DFT results

At the HSE12s level, the (10-10) facet of TlNO2 (thallium nitrite) in P3121, #152 (6.4 Å film) shows a calculated band gap of 3.49 eV. At the DFT-HSE06 level, a neutral N vacancy in Ga2NP in P-4m2 (32-atom cell) shows a calculated largest eigenvalue gap in the neighborhood of the Fermi level of 0.908 eV and a calculated HOMO-LUMO energy gap ΔEHL of 0.000 eV. According to vdW-DF3-opt1, Zn2Nb8C4AsP in Imm2, #44 has a calculated band gap of 0.00 eV. At the r2SCAN+SOC level, VPd3Cu2 in P4/mmm shows a V/N of 13.5 Å^3/atom. At the DFT-HSE06 level, a neutral vacant phosphorus site (next to 4 B) in AlB2P2As in P21, #4 (48-atom cell) shows a calculated largest eigenvalue gap in the neighborhood of the Fermi level of 0.237 eV, a calculated HOMO-LUMO energy gap ΔEHL of 0.237 eV, a total spin moment ms of the cell of 1 μB and a maximum atom-resolved spin moment of 0.320 μB. According to DFT-PBEsol, a ZrSc3(0001) slab in P63/mmc, #194 (7.6 Å film) has a surface formation energy of 1.45 J/m^2. According to DFT-HSE06, an AlRu4Ta2Ti(110) slab in P4/mmm, #123 (6.6 Å film) has a density of states N(E) averaged over approximately EF ± 0.2 eV of 0.486 states/eV per atom. According to DFT-r2SCAN, a neutral vacant sulfur site in Zn4STe3 in P1, #1 (32-atom cell) has a mean radial shift ⟨Δr⟩ of the defect's first neighbours (negative if inward) of 0.062 Å and a maximum host-atom displacement of 0.721 Å. At the PBEsol+D3(BJ) level, a Cd2Mg2S3Se(010) slab in Cm, #8 (4.1 Å film) shows a calculated direct gap Eg,dir of 2.776 eV. According to BEEF-vdW, a gallium atom occupying a boron lattice site (3-fold site) in Ru2B3 in P63/mmc, #194 (4.17% Ga) has a density of states N(E) averaged over approximately EF ± 0.4 eV of 0.229 states/eV per atom. According to DFT-r2SCAN, Cr substituting for V in V2PtSi2 in P4/mbm (1 in 12) (remark: doubtful: it includes the strain energy of another functional's geometry) has a substitution energy E_sub of 0.21 eV. According to DFT-PBEsol, a gallium atom occupying a tin lattice site (site 2 of 3) in Sn3Ge4Si3 in Imm2, #44 (1 in 9) has a density of states N(E) averaged over approximately EF ± 0.4 eV of 0.132 states/eV per atom.